Task: estimate the PET-OMat-S (machine-learned potential) result for monoclinic InGa2BSb3P (Cm, No. 8) (ε_biax = -1% in the (010) plane) (remark: without LO-TO splitting).
Answer: top optical phonon 574 cm⁻¹

Task: estimate the r²SCAN+D3(BJ)-ATM result for rhombohedral Sr3Ca3SnS8 (R-3m, No. 166) (uniaxial strain ε = -3% along [11-20]).
Answer: volume 25.6 Å³ per atom

Task: estimate the r2SCAN result for monoclinic In2Al4AsP3Sb2 (C2, No. 5).
Answer: mean electron mass 0.16 electron masses

Q: What does PBEsol give for Cu2CdTiS4 (I-42m) (-0.5% uniaxial strain along [100]) (remark: without LO-TO splitting)?
A: The top optical phonon is 413 cm⁻¹.